DFT results

ordered NbWSe3.5Te0.5 [P1, triclinic], As incorporated on the Se sublattice (site 3 of 7), 1/14 substitution
functional: rVV10
substitution energy E_sub: 1.40 eV